Computed values

compound	system	functional	remark	segregation energy from the same sort of site in bulk RuAl (negative if bound) (most stable site) [eV]
Mn substituting for Ru at the Σ5 (210)[001] symmetric tilt grain boundary in CsCl-type RuAl	0.84 solute atoms per nm²	r²SCAN	not checked against measurements	-0.62